{"formula": "(Al, V)-codoped t-HfO2 (P42/nmc) with dopants on 9.38% and 9.38% of cation sites, respectively", "case": "relaxed lattice parameters and positions (zero stress), one Hf26Al3V3O64 SQS, no configurational averaging", "xc": "r2SCAN+rVV10", "remark": "the tetragonal cell is distorted, and is tetragonal only on average", "mean Born charge of aluminum [e]": 3.22, "mean Born charge of hafnium [e]": 5.22, "mean Born charge of vanadium [e]": 5.34, "mean Born charge of oxygen [e]": -2.52}